potassium platinum silver boride (KPt₆AgB₂) (No. 191), interstitial hydrogen (Hᵢ) by DFT-r2SCAN => binding energy of one added H atom -0.16 eV, volume that one added H atom takes up 2.6 Å³, change of the cell's net moment with one H atom added 0.00 μB